First-principles data

LaAsN2 in P21/c, Ge on As's site by r²SCAN, against HSE06's band edges -> defect's donor level, below the conduction-band bottom 1.07 eV, defect's acceptor level, above the valence-band top 0.71 eV, defect's deepest level, from the nearer band edge 0.71 eV
Cs<sub>2</sub>BaSiO<sub>4</sub> in C2/m by HSE06 -> theoretical band gap 5.0 eV
(100)-oriented CuReO<sub>4</sub> surface in I-4 by r²SCAN+U+rVV10 -> ionization potential 7.2 eV
MgHf(BO<sub>3</sub>)<sub>2</sub> in R-3 by r2SCAN -> volume 10 Å³ per atom
(111)-oriented Li<sub>3</sub>Zn<sub>4</sub>In<sub>2</sub>AlS<sub>10</sub> surface in P1 by r²SCAN+rVV10 (remark: perhaps lowered by a distortion) -> surface energy 0.8 J/m²
(10-10)-oriented PdPtIn<sub>2</sub> surface in P-3m1 by r2SCAN -> work function 4.0 eV
ScZr<sub>5</sub>N<sub>4</sub> in C2/m by r2SCAN -> net moment 0.0 μB per atom
Sc<sub>3</sub>Hf<sub>6</sub>Ti<sub>3</sub>AsTe<sub>23</sub> in P31m by revTPSS -> net moment 0.0 μB per atom